Computed values

Crystal, System, Functional, Remark, Result
a-Al2O3 (7.2 OH/nm²), "reaction Ru(acac)3 → Ru(acac)2* + acac* (Ru(acac)3 = tris(acetylacetonato)ruthenium), 10 Pa gas pressure, 2.22 nm² cell", transition-state theory on optB88-vdW//r2SCAN+rVV10, "r2SCAN+rVV10 missed its lab check on sticking probabilities; a lower, reacted state exists; one patch of a glass that a learned potential made; the slab has a lower form; with estimated vibrations", log10 of the rate constant from the adsorbed state in s⁻¹ at 250 °C -7.4
clean Mo(110) surface, "MoCl5 adsorbed on a full inhibitor layer of FC6H4NH2 (bound by FC6H4NH2 → C6H5NF* + ½ H2; 2.6 per nm²), surface cell area 1.54 nm²", transition-state theory on r2SCAN+rVV10, "not checked against measurements; the adsorbed precursor is ionized, so this holds only at about one per cell; with estimated vibrations", "activation energy of non-dissociative desorption at 400 °C (Arrhenius) 1.86 eV; log10 A (s⁻¹), molecular desorption, 400 °C 16.8; log10 of the rate coefficient for molecular desorption in s⁻¹ at 250 °C -1.2; log10 of the rate coefficient for molecular desorption in s⁻¹ at 400 °C 2.9; log10 of the rate coefficient for molecular desorption in s⁻¹ at 550 °C 5.4"
bare TiN(100) slab, "reaction [C8H17O3P]H* + MoO2Cl2 → [C8H17O3P]MoOCl2(OH)* at a full inhibitor layer of octylphosphonic acid (bound by OctPO3H2 → PC8H18O3* + ½ H2; 5.0 per nm²), 10 Pa gas pressure, 1.78 nm² cell", transition-state theory on r2SCAN+rVV10, "not checked against measurements; from a constrained structure, not a true saddle; the product can fall back, so it assumes a further step that takes 1 s; the top may be a constrained point on the way into the layer; the top may be too high; with estimated vibrations", "log10 of the site-normalised net rate (s⁻¹) at 250 °C, parallel reactions not considered 1.7; log10 of the site-normalised net rate (s⁻¹) at 400 °C, parallel reactions not considered 0.5; log10 of the site-normalised net rate (s⁻¹) at 550 °C, parallel reactions not considered -2.0"
clean Ru(0001) surface, "tetrakis(dimethylamido)hafnium adsorbed on a full inhibitor layer of octylphosphonic acid (bound by OctPO3H2 → PC8H18O3* + ½ H2; 5.7 per nm²), surface cell area 1.57 nm²", optB88-vdW//r2SCAN+rVV10, not checked against measurements, energy change on adsorption of the intact molecule (negative if bound) -0.80 eV
amorphous SiO2 with 4.1 OH per nm², "tricarbonyl(trimethylenemethane)ruthenium adsorbed on a full inhibitor layer of 1,3-diisopropylimidazol-2-ylidene (bound by IiPr + H* → C9H17N2*; 0.7 per nm²), 1.45 nm² cell, gas at 10 Pa", transition-state theory on ωB97M-V//r2SCAN+rVV10, not checked against measurements; one patch of a glass that a learned potential made; the slab has a lower form; with estimated vibrations, "log10 of the fractional coverage of physisorbed or chemisorbed intact molecules in equilibrium with the gas at 250 °C, not counting reactions -7.6"
hydroxylated monoclinic HfO2(-111) slab with a terminal OH density of 2.3 nm⁻² and a bridging OH density of 2.3 nm⁻², "reaction [C4H9S]* + HfCl4 → Cl* + [C4H9S]HfCl3 at a full inhibitor layer of butanethiol (bound by BuSH + OH* → C4H9S* + H2O; 3.8 per nm²), less one molecule per cell,, 10 Pa gas pressure, 1.31 nm² cell", transition-state theory on optB88-vdW//r2SCAN+rVV10, "not checked against measurements; no saddle was found; the adsorbed product is only the whole precursor, with a bridging ligand; the products lie above the transition state; with estimated vibrations", "log10 of the site-normalised net rate (s⁻¹) at 150 °C, parallel reactions not considered -8.5; log10 of the site-normalised net rate (s⁻¹) at 250 °C, parallel reactions not considered -2.9; log10 of the site-normalised net rate (s⁻¹) at 350 °C, parallel reactions not considered 0.6"
clean Cu(111) surface, "reaction HfCp2Me2 → Hf(C5H5)2Me* + Me* (HfCp2Me2 = bis(cyclopentadienyl)dimethylhafnium) at a full inhibitor layer of pyridine (bound by pyridine → C5H4N* + ½ H2; 4.7 per nm²), less one molecule per cell,, 10 Pa gas pressure, 1.48 nm² cell", transition-state theory on rev-vdW-DF2//r2SCAN+rVV10, "not checked against measurements; from a constrained structure, not a true saddle; its electronic state is in doubt; the product can fall back, so it assumes a further step that takes 1 s; with estimated vibrations", "log10 of the site-normalised net rate (s⁻¹) at 150 °C, parallel reactions not considered -19.6; log10 of the site-normalised net rate (s⁻¹) at 250 °C, parallel reactions not considered -18.5; log10 of the site-normalised net rate (s⁻¹) at 350 °C, parallel reactions not considered -17.8"
θ-phase TaN(0001) capped by one monolayer of NH in the next N positions, "reaction N-H* + MoO2Cl2 → N-MoOCl2(OH)*, surface cell area 0.89 nm²", rev-vdW-DF2//r2SCAN+rVV10, r2SCAN+rVV10 missed its lab check on barriers; crowded by its periodic images; its electronic state is in doubt; the adsorbed molecule is an ion, barrier height measured from the adsorbed state 1.06 eV
amorphous Ta2O5 with 4.7 OH per nm² after RuCp2 chemisorption by O-H* + RuCp2 → O-Ru(C5H5)* + CpH, "reaction Ru(C5H5)* + H2 → RuH* + CpH, surface cell area 1.27 nm²", optB88-vdW//r2SCAN+rVV10, "not checked against measurements; from a constrained structure, not a true saddle; one patch of a glass that a learned potential made; the reference surface relaxed to a lower form; the slab has a lower form", E_TS − E(separated reactants) 0.36 eV
bare W(110), "reaction [C4H9S]* + HfCp2Me2 → Me* + [C4H9S]Hf(C5H5)2Me (HfCp2Me2 = bis(cyclopentadienyl)dimethylhafnium) at a full inhibitor layer of butanethiol (bound by BuSH → C4H9S* + ½ H2; 6.1 per nm²), less one molecule per cell,, 1.48 nm² cell", rev-vdW-DF2//r2SCAN+rVV10, "not checked against measurements; from a constrained structure, not a true saddle; the reference layer relaxed to a lower form", E_TS − E(separated reactants) 4.58 eV; barrier height measured from the adsorbed state 5.09 eV
amorphous Si3N4 with surface densities of 4.3 NH2 and 4.3 NH per nm², "tricarbonyl(trimethylenemethane)ruthenium adsorbed on a full inhibitor layer of 1,2-ethanedithiol (bound by ethanedithiol + NH2* → C2H5S2* + NH3; 3.4 per nm²), surface cell area 1.16 nm²", transition-state theory on ωB97M-V//r2SCAN+rVV10, not checked against measurements; one patch of a glass that a learned potential made; the reference layer relaxed to a lower form; the slab has a lower form; with estimated vibrations, log10 of the rate coefficient for molecular desorption in s⁻¹ at 150 °C 11.6; log10 of the rate coefficient for molecular desorption in s⁻¹ at 250 °C 12.8
"OH-terminated wz-CoO(0001), 5.7 bridge-bonded OH per nm², a model for cobalt's native oxide", "reaction Ru(tmm)(CO)3 → Ru(tmm)(CO)2* + CO (Ru(tmm)(CO)3 = tricarbonyl(trimethylenemethane)ruthenium) at a full inhibitor layer of (dimethylamino)trimethylsilane (bound by SiMe3(NMe2) + H* → SiC3H9* + C2H7N; 2.8 per nm²), surface cell area 1.40 nm²", r2SCAN+rVV10, "not checked against measurements; from a constrained structure, not a true saddle", "E_TS − E(separated reactants) 3.35 eV; barrier height measured from the adsorbed state 3.73 eV; inhibitor-induced shift in transition-state energy (inhibited minus uninhibited surface, each at its best site) 2.66 eV"
H-passivated 4H-SiC(0001) with one H atom per top-layer Si, "methoxo(methyl)bis(methylcyclopentadienyl)hafnium adsorbed, 10 Pa gas pressure, 0.98 nm² cell", transition-state theory on rev-vdW-DF2//r2SCAN+rVV10, not checked against measurements; on the hexagonally stacked one of this polytype's two terraces, "log10 of the fractional coverage of physisorbed or chemisorbed intact molecules in equilibrium with the gas at 250 °C, not counting reactions -9.2"
clean Rh(111) surface, "tricarbonyl(trimethylenemethane)ruthenium adsorbed on a full inhibitor layer of aniline (bound by aniline → C6H6N* + ½ H2; 3.0 per nm²), 10 Pa gas pressure, 0.99 nm² cell", transition-state theory on rev-vdW-DF2//r2SCAN+rVV10, not checked against measurements; its electronic state is in doubt; r2SCAN+rVV10's magnetism here may be an artefact; with estimated vibrations, "log10 of the fractional coverage of physisorbed or chemisorbed intact molecules in equilibrium with the gas at 250 °C, not counting reactions -8.2"
bare TiN(100) versus amorphous SiO2 with 4.1 OH per nm², "initial uptake of hydridodimethylaluminium with no inhibitor, gas-phase precursor at a pressure of 10 Pa", transition-state theory on rev-vdW-DF2//r2SCAN+rVV10 (no better than guessing on published processes), "this method missed its lab check on sticking probabilities; first steps on ideal surfaces, not a film's selectivity; one patch of a glass that a learned potential made; the limits are for a further step that takes 1 s or no time; the slab has a lower form; this approach missed its lab check on selectivity; uptake on TiN(100) may be too high", lower limit of lg(r_TiN(100)/r_SiO2) at 350 °C -3.3; upper limit of log10 of the uptake rate on TiN(100) over that on SiO2 at 350 °C 0.0
"amorphous Si2N2O with 1.7 NH2, 3.4 OH and 3.4 NH per nm²", "reaction O-H* + RuCp2 → O-Ru(C5H5)* + CpH (RuCp2 = bis(cyclopentadienyl)ruthenium), 1.18 nm² cell, gas at 10 Pa", transition-state theory on rev-vdW-DF2//r2SCAN+rVV10, not checked against measurements; its edge-sharing tetrahedra may be unusually reactive; one patch of a glass that a learned potential made; the slab has a lower form, "E_a,des of the gaseous product at 250 °C (Arrhenius) 1.47 eV; log10 k in s⁻¹ for the product desorption step at 250 °C 4.8"